At the r2SCAN+rVV10 level, AuSbTe [C2/c] shows a volume of 27.3 Å³/atom.
According to r2SCAN+rVV10, the (210) surface of TlF [Fm-3m] (remark: perhaps lowered by a distortion) has a surface energy of 0.16 J/m2.
According to HSE06, HgAl2GeSb4 [I-42m, no. 121] has a calculated band gap of 0.68 eV.
According to r2SCAN, aluminium diboride [P6/mmm, no. 191] (spin-orbit: if heavy) has a resistivity at 300 K of a square wire 8 nm wide in r2SCAN, with any correction for spin-orbit coupling of 12.5 μΩ cm.
At the a learned potential, harmonic, on a structure that the potential relaxed and DFT didn't level, ordered Sm2NiHf0.5Ti0.5O6 [P21/m, no. 11] shows a lowest optical phonon at Γ (negative if imaginary) by a learned potential of 58 cm⁻¹, a highest phonon at Γ without the LO shift by a learned potential of 772 cm⁻¹, a lowest phonon among the waves that double the cell (negative if imaginary) by a learned potential of 40 cm⁻¹, a most imaginary phonon (negative, or 0 if there is none) by a learned potential of 0 cm⁻¹, a top of the phonon spectrum by a learned potential of 773 cm⁻¹ and a mean phonon frequency by a learned potential of 320 cm⁻¹.
According to r2SCAN, rubidium niobate [P4mm, no. 99] (temperature: 300) has a lattice thermal conductivity in its best direction at 300 K by the Boltzmann equation in r2SCAN of 6.02 W/(m K), a mean lattice thermal conductivity with one isotope of each element at 300 K by the Boltzmann equation in r2SCAN of 4.93 W/(m K), a share of the heat-carrying phonons' scattering that is by four-phonon collisions at 300 K by the Boltzmann equation in r2SCAN of 9.7 %, a free path beyond which half of the heat is carried at 300 K by the Boltzmann equation in r2SCAN of 6.8 nm, a lattice thermal conductivity along a at 300 K by the Boltzmann equation in r2SCAN of 6.02 W/(m K) and a lattice thermal conductivity along b at 300 K by the Boltzmann equation in r2SCAN of 6.02 W/(m K).
According to Boltzmann equation in r2SCAN, yttrium oxytelluride [P-3m1, no. 164] (temperature: 300) has a mean lattice thermal conductivity in r2SCAN at 300 K of 10.6 W/(m K), a lattice thermal conductivity in its worst direction at 300 K by the Boltzmann equation in r2SCAN of 9.90 W/(m K), a ratio of the best direction's lattice thermal conductivity to the worst's at 300 K by the Boltzmann equation in r2SCAN of 1.10, a mean width of the phonons, as a share of their frequency, at 300 K by the Boltzmann equation in r2SCAN of 1.70 % and a share of the lattice thermal conductivity that is tunnelling between modes at 300 K by the Boltzmann equation in r2SCAN of 1.00 %.
At the r2SCAN level, CuFeTeSe [Pmm2] shows a net moment of 0.00 μB/atom.
At the r2SCAN level, TiSiO4 [Cmcm] shows a volume of 10.9 Å³/atom.
According to r2SCAN+D4, A7 elemental phosphorus has a bulk modulus of 67 GPa. Experiment gives it a bulk modulus of 46 GPa (rhombohedral, powder, high-pressure phase, extrapolated to zero pressure, diamond anvil XRD).
At the r2SCAN level, K3Co4As4 [I-43m, no. 217] shows a largest atomic moment of 1.67 μB, a magnetisation of 0.00 T, a size of the spin polarisation at Fermi level of 0.00 % and a lead of parallel spins over the best other order of -106 meV per magnetic atom.
At the r2SCAN+U level, V2WO8 [P212121, no. 19] shows a bulk modulus of 39 GPa.
At the r2SCAN level, ScPt2Al [P63/mmc, no. 194] shows a volume of 16.9 Å³/atom.
According to G0W0 from r2SCAN, chalcopyrite lithium indium ditelluride has a least direct gap by G0W0 from r2SCAN of 2.74 eV and an excess of the least direct gap over the band gap by G0W0 from r2SCAN of 0.00 eV. Experimentally, LiInTe2 (I-42d) has a band gap of 1.5 eV (tetragonal, direct).
At the r2SCAN+rVV10 level, ordered Au3Sn3.5Si1.5P6 [C2, no. 5] shows a volume of 20.9 Å³/atom.
At the PBEsol level, Sc4SiPS2(1 0 0) surface [I4/mmm, no. 139] shows a work function of 3.89 eV.
At the HSE06 level, Tl2GeTe3 [Pnma, no. 62] shows a calculated band gap of 0.84 eV.
At the r2SCAN level, Zr4CN(1 0 0) surface [I41md, no. 109] shows a surface energy of 2.14 J/m2.
At the r2SCAN+D4 level, brannerite-type cadmium metavanadate shows an energy of formation of -2.34 eV/atom.
At the strained cells' levels (r2SCAN, without spin-orbit coupling) level, BaAgScTe3 [Pnma, no. 62] (temperature: 600, bands: hse06, carriers: electrons, doping: 19) shows an electrons' deformation potential of 1.2 eV.
According to r2SCAN, HfNbAs [Pnma] has a density of 10.70 g/cm³, an energy above competing phases of -97 meV/atom, a cohesive energy of 6.11 eV/atom and a states at Fermi level of 0.47 per eV per atom.
According to r2SCAN, Os2IrSi4 [I41/a] has a net moment of 0.00 μB/atom.
At the r2SCAN level, CdIn2GeN4 [Cmc21, no. 36] shows an electronic permittivity by r2SCAN of 7.95.
At the r2SCAN+rVV10 level, DyTa3Se6 [P6322, no. 182] shows a density of 8.78 g/cm³ and an energy above competing phases of -30 meV/atom.
According to r2SCAN, the (110) surface of La6Ni3Pd3P16S [P-43n] (no spin) has a surface energy of 1.08 J/m2.
According to HSE06, beryllium selenate [C2221, no. 20] has a calculated least direct gap of 6.12 eV and a calculated band gap with spin-orbit coupling of 6.12 eV.
At the r2SCAN+U level, AlNb4V3O16 [Pmm2] shows a net moment of 0.00 μB/atom.
At the r2SCAN+rVV10 level, Tl3AsS3(12-32) surface [R3m, no. 160] shows a surface energy of 0.35 J/m2.
According to r2SCAN, Os2ZrSn [Fm-3m] has an energy of formation of -0.28 eV/atom.
At the r2SCAN+rVV10 level, sodium trioxovanadate(V) [Cc, no. 9] shows a shear modulus of 37 GPa and a Young's modulus of 96 GPa.
According to Meep, on r2SCAN+U with the gap of HSE06, Rh2WO6 [P42/mnm] has a wire-grid extinction ratio at 365 nm of 30.3 dB and a wire-grid transmittance at 365 nm of 65 %.
At the r2SCAN level, wolframite-type magnesium molybdate(0 1 0) surface shows a surface energy of 0.58 J/m2.